1. (110) surface of aluminum, initially bare, with 26.7 fluorine atoms added per square nanometer, recoil ejection of F from the surface, outward normal impulse on an outermost fluorine atom bound to the surface via 2 aluminum neighbors, 0.90 nm² simulation cell at 0 K: r2SCAN molecular dynamics (remark: not checked against measurements) estimated asymptotic outward kinetic energy of F for an initial recoil energy of 9.202 eV 0.33 eV, estimated asymptotic outward kinetic energy of F for an initial recoil energy of 11.32 eV 2.71 eV